Simulation summary

At the the study of doping limits (r2SCAN, against HSE06's band edges) level, PtSiSb (Pbca, No. 61) shows an EC − EF at the n-type doping limit of -0.49 eV and a p-type pinning level E_pin − E_VBM of -0.58 eV.

At the r2SCAN level, KPd2Sn (R-3m, No. 166) shows a compression modulus of 39 GPa.

At the r2SCAN level, hydrogen at an interstitial site (H_i) in MgZrO3 (R3c, No. 161) shows a binding energy of a single interstitial H atom of -2.68 eV, a volume occupied by a single inserted H atom of 2.0 Å^3 and a net spin moment change of the simulation cell after inserting one hydrogen atom of 1 Bohr magnetons.

At the r2SCAN+U ΔSCF, scaled to measurement level, NaBa4B10O18ClF2 (P21/c, No. 14) shows an estimated position of the lowest-energy 4f–5d absorption of trivalent cerium of 4.15 eV.

At the r2SCAN level, ScHf4NbSi4 (P4/m, No. 83) shows a volume per atom of 17.7 Å3/atom.

According to the study of adsorption in HSE06 (starting from r2SCAN+rVV10's structures), the (112) surface of ZnBeSe2 (P-4m2) has a HSE06 adsorption energy of O of 1.49 eV, a HSE06 adsorption energy of S of 0.85 eV and an E_ads(O) − E_ads(S) (HSE06) of 0.63 eV.

According to r2SCAN, the (100) surface of Ho2MgGe2 (P4/mbm) (remark: on (100), nearest to Mg, at a higher saddle than the lowest, with the bond at 1.38 Å) has a r2SCAN transition-state energy for CO2 dissociation of -2.18 eV.

At the r2SCAN level, Li8Fe4O11 (P1) shows a shear elastic modulus of 61 GPa and a Young's modulus of 151 GPa.

At the r2SCAN level, Ba3Ru2O7 (I4/mmm, No. 139) (element: H) shows an average binding energy of interstitial H of -0.17 eV, a volume increase of the H-filled structure relative to the unfilled host of 28.7 % and an inserted H per f.u. of 4.

At the a fit to the RPA's screening (on r2SCAN's bands) level, AgMg2InS4 (Pmn21, No. 31) shows a range-separation parameter of the model dielectric function of 1.21 Å⁻¹.

At the HSE06 level, Y17MnZr6O36 (P1, No. 1) shows a calculated bandgap energy of 1.07 eV.

According to r2SCAN, Reuss's bound at 300 K, Sc2Ti2O7 (C2/m) has a bulk modulus (Reuss bound) at 300 K calculated with r²SCAN of 141.6 GPa.